First-principles data

rev-vdW-DF2//r²SCAN+rVV10 predicts that a full inhibitor layer of aniline (bound by aniline → C6H6N* + ½ H2) on bare (110) face of tantalum (1.23 nm² cell, 2.4 molecules per nm²) (remark: r2SCAN+rVV10 missed its lab check on layers' densities and losses) has a mean ΔE_rxn per molecule of -3.11 eV.